Calculated properties

GW (G0W0@r2SCAN) predicts that InGa₇As₈ in F4̄3m, No. 216 has a theoretical band gap of 1.10 eV. HSE06 gives K₃ScNb₂O₈ in P3̄m1, No. 164 a theoretical band gap of 5.58 eV. HSE06 gives CoSeI in Pmmn, No. 59 a theoretical band gap of 0.39 eV. r2SCAN+U predicts that CsNaPuCl₆ in P3̄1c, No. 163 has a theoretical band gap of 1.70 eV. HSE06 gives Cd₃MnSe₄ in P4̄3m, No. 215 a theoretical band gap of 1.85 eV. r2SCAN predicts that Hf₂CuN in Cmcm, No. 63 has a theoretical band gap of 0.00 eV. r2SCAN+rVV10 gives TlInHfBr6 in P-31c a theoretical band gap of 2.59 eV. r2SCAN gives V₂W₃Mo₄ in P3̄m1, No. 164 a theoretical band gap of 0.00 eV. r2SCAN gives Ca₂MgPd₄Ga₃ in P4̄m2, No. 115 a theoretical band gap of 0.00 eV. HSE06 predicts that MgHg₂Te₃ in Cc, No. 9 has a theoretical band gap of 1.05 eV. r2SCAN predicts that Pd₃In₂Ga₂ in Immm, No. 71 has a theoretical band gap of 0.00 eV. HSE06 gives Rb₂TcIBr₅ in I4mm, No. 107 a theoretical band gap of 2.29 eV. HSE06 predicts that K₄U₃PuS₈ in R3̄m, No. 166 has a theoretical band gap of 0.32 eV. HSE06 predicts that LiPbUCl₆ in P3̄1c, No. 163 has a theoretical band gap of 2.59 eV. r2SCAN gives CaLaCu₂ in P2₁/m, No. 11 a theoretical band gap of 0.00 eV. r2SCAN gives Y₅Pd₄Zn in P4/mmm, No. 123 a theoretical band gap of 0.00 eV.